crystal & symmetry & functional & calculated band gap E$_g$ [eV] \\
\hline
rhombohedral Ba$_3$(AsO$_4$)$_2$ & R$\bar{3}$m & r2SCAN meta-GGA & 5.08 \\